{"formula": "BaSrZr2O6", "sg": "Imm2", "case": "+2% uniaxial strain along [100], other dimensions held", "xc": "AM05", "conduction-band effective mass [m_0]": 0.66}